First-principles data

1. ThAsS (No. 129), neutral arsenic-site vacancy, 24-site supercell, all Δμ = 0 relative to the elemental phases: PBEsol (remark: doubtful) energy of formation 1.61 eV
2. La2AgAl7 (P4mm), neutral La vacancy (next to 16 Al), 40-atom cell, from the pure elements: PET-OMAD-S (machine-learned potential) energy of formation 2.92 eV
3. LaCoBN (No. 129), aluminum substitutional on boron, 1/8 substitution: r2SCAN+SOC substitutional energy 1.11 eV
4. Cu$_{2}$GeS$_{2}$Se (0 1 0) (No. 44), 16.8 Å thin film: r2SCAN+D3(BJ) (remark: doubtful: it includes the strain energy of another functional's geometry) surface formation energy 0.59 J m-2
5. Ta2WAlC2 (P3m1), neutral Al vacancy (next to 6 Al, 3 Ta and 3 W), 48-atom cell: r²SCAN avg. 1NN radial relaxation around the defect (+ outward, − inward) -0.010 Å, largest displacement of a host atom 0.191 Å
6. Ru$_{4}$FeAl$_{5}$ (No. 123): MACE-MPA-0 (machine-learned potential) (remark: without LO-TO splitting) top zone-centre optical mode 316 cm-1
7. Rb$_{2}$SeCl$_{6}$ (No. 225), neutral rubidium self-interstitial, 36-atom supercell: HSE06 (remark: doubtful) calculated widest DOS gap near the Fermi level E$_{F}$ 1.393 eV
8. YCo$_{2}$Si$_{2}$ (1 0 0) (No. 139), 9.6 Å thin film: PBEsol surface formation energy 2.40 J m-2
9. YSc2ZrSb2 (I4mm), W substituting for Zr, 1 in 5: HSE06 substitutional energy 3.47 eV
10. TlSbTeO6 (P312): DD-r2SCANH+SOC calculated widest DOS gap near the Fermi level E$_{F}$ 4.184 eV, calculated energy of the lowest unoccupied state relative to the highest occupied state 4.184 eV
11. La$_{2}$NiAgZn (No. 11): mBEEF calculated band gap 0.00 eV
12. Ru$_{5}$Co$_{2}$ (No. 166): PET-OMat-S (machine-learned potential) G$_{VRH}$ 137.3 GPa, Young's modulus (Voigt–Reuss–Hill average) 348.1 GPa, second-order elastic constant C$_{11}$ 484.2 GPa, second-order elastic constant C$_{12}$ 166.3 GPa, second-order elastic constant C$_{13}$ 117.4 GPa, second-order elastic constant C$_{33}$ 479.6 GPa
13. GeCr$_{2}$VSe$_{6}$ (No. 146), bismuth substitutional on germanium, 1/4 substitution: r²SCAN lattice constant a 6.508 Å, c-axis length 17.38 Å, mean dopant-site bond length (CN = 6) 2.830 Å, change in average atomic volume 2.231 %
14. MgAgCl$_{3}$ (No. 148), neutral silver-site vacancy, 40-site supercell, all Δμ = 0 relative to the elemental phases: PBEsol energy of formation 0.64 eV
15. CoGaGe (No. 62), aluminum substitutional on cobalt, 1/8 substitution: r²SCAN substitutional energy 0.79 eV
16. KRhF6, (11-20) film, about 8 Å thick, with Br for the outermost F: PBEsol (remark: doubtful: a missing or small moment may come from starting with too little spin, or none) calculated band gap 0.37 eV
17. Cd$_{8}$SeTe$_{7}$ (No. 160), chlorine substitutional on tellurium (site 5 of 7), Cl doping level: 14.3%: WC (remark: doubtful) total magnetization of the cell 0.092 μB, max. atomic spin moment m$_{s}$ 0.042 μB
18. Ta$_{5}$VCo$_{10}$ (No. 71): r²SCAN (remark: doubtful: it relaxed to a cell whose proportions differ from the given one's by over 8%) calculated band gap 0.00 eV
19. YHf2N3 (P-3m1), (11-20) surface, 4.9 Å film: r²SCAN density of electronic states g(E) within roughly 0.2 eV on either side of the Fermi level 0.552 states/eV per atom
20. Ta2Ge (I4/mcm): r²SCAN V/N 16.7 Å³ per atom
21. FeCo2Ga (Fm-3m), Al substituting for Fe, 1 in 8: r²SCAN substitutional energy -0.08 eV
22. Pt$_{3}$NiO$_{8}$ (No. 166), nanosheet, 1L: rVV10 formation energy -0.57 eV/atom
23. Zr2Ni4GaSb (P-3m1), (10-10) surface, 3.6 Å film: r²SCAN mean distance to the closest neighbouring atom 2.400 Å, slab thickness between the outermost nuclei 2.419 Å, min. internuclear distance 2.358 Å
24. V$_{5}$Mo$_{3}$ (1 1 0) (No. 123), 10.7 Å thin film: HISS (remark: doubtful: it includes the strain energy of another functional's geometry) surface formation energy 2.96 J m-2